Computed values

orthorhombic sodium potassium fluorosilicate (#62) was studied in r²SCAN, where its formation energy equals -3.4 eV atom⁻¹.
Within r²SCAN, interstitial B in Zr3SiO8 (I-42m) is found to have a relaxation volume of one B interstitial of 17.4 Å3 and a net cell magnetic moment change ΔM for one added B atom of 1 μ_B.
Within GGA-PBEsol, ScMoB4 (Immm) is found to have a formation energy of -0.8 eV atom⁻¹.
Within r²SCAN, the (01-15) surface of MoCr7 (R-3m) (no spin) is found to have a surface energy γ of 3.6 J/m2.
Within r²SCAN, the (10-2) facet of monoclinic YPS (#14) is found to have a surface energy γ of 1.0 J/m2.
tetragonal Ga2SiTe (#122) was studied in r²SCAN, where its electronic part of the relative permittivity at the r²SCAN level equals 12.31.
monoclinic zirconium trisulphide (#11) was studied in derived from HSE06, and from the study of doping limits (r2SCAN+rVV10, against HSE06's band edges), where its Fermi energy range ΔEF between the two doping limits equals 3.07 eV.
Within r²SCAN, hexagonal Zr2S (#194) is found to have a total magnetic moment per atom of 0.0 μB/atom.
Within the study of doping limits (r2SCAN, against HSE06's band edges), NaLiCdO2 (P3m1) is found to have an EC − EF at the n-type doping limit of 0.258 eV and a p-type doping limit above the VBM of 1.01 eV.
Ba2TaO5 (Pnma) was studied in r²SCAN, where its calculated Eg equals 1.1 eV.
Within r²SCAN, interstitial Be (Be_i) in orthorhombic IrNbGe (#62) is found to have a binding energy of a single interstitial Be atom of -1.79 eV, a relaxation volume of one Be interstitial of 9.1 Å3 and a net cell magnetic moment change ΔM for one added Be atom of 0.00 μ_B.
Within r²SCAN, the (01-15) facet of rhombohedral Ga2Co15Ce2 (#166) is found to have a surface energy γ of 2.0 J/m2.
A Li atom occupying a Hg lattice site (Li_Hg) in α-mercury(II) sulfide was studied in r2SCAN+rVV10, against HSE06's band edges, where its position of the defect's donor level below E_CBM equals 1.62 eV, its acceptor level position above Ev equals 0.59 eV, its depth ΔE of the deepest defect level from the closer of Ec and Ev equals 0.59 eV, its peak emission energy Eem of the defect equals 1.47 eV and its classical capture barrier height in the configuration coordinate diagram equals 1.31 eV.
Within r²SCAN, the (210) surface of Hg3CdTe4 (P-43m) is found to have a surface energy γ of 0.2 J/m2.
Within r2SCAN+D4, the (001) facet of tetragonal Nb3Te2 (#139) is found to have a surface energy γ of 0.2 J/m2.
Interstitial Cu (Cu_i) in rhombohedral RhBO3 (#167) was studied in r2SCAN, against HSE06's band edges, where its position of the defect's donor level below E_CBM equals 1.05 eV, its depth ΔE of the deepest defect level from the closer of Ec and Ev equals 1.05 eV and its acceptor level position above Ev equals 2.59 eV.
Within r²SCAN, MnCoAl2 (P4/mmm) is found to have a total magnetic moment per atom of 0.6 μB/atom.
orthorhombic Bi3Pd2Sr2 (#63) was studied in r2SCAN+rVV10, where its density ρ equals 8.76 g/cm^3, its ΔE vs. competing phases equals 45 meV/atom, its cohesive energy per atom equals 3.62 eV atom⁻¹ and its electronic DOS g(EF) equals 0.33 per eV per atom.
Sc2Zn3Ga3 (Pmmm) was studied in r²SCAN, where its calculated Eg equals 0.0 eV.
Within r2SCAN+rVV10, orthorhombic TaCuRb2Te4 (#70) is found to have a modulus of rigidity of 7 GPa and a Young's modulus of 18 GPa.
Within r²SCAN, tetragonal WSi (#129) is found to have a V/N of 14 Å³/atom.
Within r²SCAN, the (110) surface of thortveitite-type Ca2As2O7 (C2/m) is found to have an E_vac − E_VBM of 7.0 eV.
Within r²SCAN, a neutral vacant O site (Va_O) in tetragonal Cu2SrO2 (#141) is found to have a ΔM_tot per vacancy of 0.00 μ_B.
monoclinic MgAg2SiO4 (#7) was studied in HSE, where its total magnetic moment per atom equals 0.0 μB/atom.
tetragonal Y4SiS3 (#139) was studied in r2SCAN+rVV10, where its total magnetic moment per atom equals 0.0 μB/atom.
The (001) facet of tetragonal MoNb3 (#123) was studied in r²SCAN, where its surface energy γ equals 2.7 J/m2.
V2InC (P63/mmc) was studied in r²SCAN, where its r2SCAN electron-phonon resistivity at 300 K in the lowest-resistivity direction equals 23.43 uOhm cm, its ρ_max/ρ_min over crystal directions in r2SCAN equals 1.53, its Ziman resistivity ρe-ph at T = 77 K (r²SCAN) equals 2.23 uOhm cm, its r2SCAN relative temperature coefficient of the electron-phonon resistivity, d(ln ρ)/dT, at 300 K equals 0.427 % per K, its r2SCAN Drude scattering time τ at 300 K equals 13.6 fs and its r2SCAN plasma frequency equals 3.68 eV.
Within AMSET in r2SCAN with spin-orbit coupling, monoclinic ScCsP2S7 (#5) (temperature: 300, carriers: electrons, doping: 19) is found to have an AMSET electron drift mobility at T = 300 K of 4 cm²/(V s), a S (AMSET, ne = 10¹⁹ cm⁻³, T = 300 K) of -358 μV K⁻¹ and a maximum n-type power factor at 300 K (AMSET) of 7.0 μW/(cm K²).
Within r²SCAN, the (100) facet of monoclinic Ta2KTe4 (#12) is found to have a work function of 1.8 eV.
The (21-31) facet of rhombohedral Cu3IrLa2 (#166) was studied in r²SCAN, where its surface energy γ equals 0.9 J/m2.
Within r²SCAN, the (111) facet of orthorhombic NiGdC2 (#38) (remark: on the GdNi side of (111), O next to Gd, H to C and Gd) is found to have a r²SCAN barrier height ΔE‡ for dissociating adsorbed H2O of 0.39 eV and a r2SCAN TS energy for H2O dissociation relative to the gas-phase molecule and clean surface of -0.46 eV.
Within r²SCAN, tetragonal AuNi47Ge16 (#139) is found to have a density ρ of 9.58 g/cm^3, a ΔE vs. competing phases of 15 meV/atom, a cohesive energy per atom of 4.67 eV atom⁻¹ and an electronic DOS g(EF) of 0.43 per eV per atom.